First-principles data

We ran r²SCAN on r²SCAN+rVV10 geometries on a C atom (in a molecule with no bond to the surface; bonded to 3 H and N; one of 4 alike) of intact adsorbed Zr(NEtMe)4 on amorphous SiO2 with 4.1 Si-CH3 per nm² (coverage 0.69 per nm²) (remark: one small patch, and a learned potential made the glass) and found that its ground-state q_Bader(C) is 0.35 e, its atoms-in-molecules (AIM) charge on C with the core vacancy present and its charge counted is -0.76 e, its Bader electron gain ΔN of the adsorbate in response to core ionization (overestimates the transferred charge) is 0.04 and its CLS_max − CLS_min for C 1s over like atoms (initial state) is 0.25 eV.
We ran r²SCAN on r²SCAN+rVV10 geometries on a C atom (bonded to 3 H and N; one of 4 alike) of intact adsorbed Hf(NEtMe)4 on bare Ru(0001) surface (0.63 nm⁻² coverage) and found that its ground-state q_Bader(C) is 0.32 e, its atoms-in-molecules (AIM) charge on C with the core vacancy present and its charge counted is -0.80 e, its Bader electron gain ΔN of the adsorbate in response to core ionization (overestimates the transferred charge) is 0.56 and its CLS_max − CLS_min for C 1s over like atoms (initial state) is 0.38 eV.